Compound & Space group & Case & Functional & Result \\
\hline
C30H24Mo4N6Ni2O14 & P-1 & - & r2SCAN+rVV10 & electron mass (at 5° from the normal to the bc plane) 2.5 m_e; electron mass (at 7° from b) 8.1 m_e \\
orthorhombic SrSn intermetallic & Pnma & Mössbauer signal from 119Sn nuclei & r2SCAN meta-GGA & isomer shift against CaSnO3 or SnO2 (Sn) 1.97 mm/s; quadrupole splitting (Sn) 1.64 mm/s; field gradient Vzz (Sn) -19.0 ×10²¹ V/m²; field gradient's asymmetry (Sn) 0.49 \\
monoclinic Bi$_{2}$WO$_{4}$(TeO$_{3}$)$_{2}$ & C2/c & - & r2SCAN+rVV10 & electron mass (along b) 0.83 m_e; electron mass (at 8° from the normal to the ab plane) 1.1 m_e; electron mass (at 8° from a) 4.6 m_e \\
trigonal sodium thallium strontium chloride NaTlSrCl$_{6}$ & P$\bar{3}$1c & - & r2SCAN+rVV10 & hole mass (in the ab plane) 14 m_e; hole mass (along c) 1.7 m_e \\
orthorhombic TaPd$_{2}$ intermetallic & Immm & - & r2SCAN meta-GGA & field gradient Vzz (Ta) -4.69 ×10²¹ V/m²; field gradient's asymmetry (Ta) 0.48; quadrupole coupling size (Ta) 359 MHz; highest NQR line (Ta) 75.1 MHz \\
NaCuZr2F11 & P-1 & - & r2SCAN meta-GGA & energy above hull 13 meV/atom; cohesive energy 5.21 eV/atom; density 3.78 g/cm³ \\
Mg5Bi & Pmmn & - & r2SCAN meta-GGA & mean Bader basin volume (Mg) 17.7 Å³; mean Bader basin volume (Bi) 53.9 Å³ \\
SrAmHfTiO6 & F-43m & - & r2SCAN+U & nearest neighbours (Ti–O) 1.96 Å; nearest neighbours (Hf–O) 2.06 Å; nearest neighbours (Am–O) 2.84 Å; nearest neighbours (Sr–O) 2.84 Å \\